At the TPSS level, Hf2TiRu (P4/mmm) shows a DOS within ~0.2 eV of EF of 1.286 states/eV per atom and an average Fermi velocity of 2.935 10⁵ m/s.